Simulation summary

V4CrTe4 (I4/m) by HSE06 => calculated E_gap 0.68 eV
Rb3K2LiP2 (R-3m) by WC => calculated E_gap 0.69 eV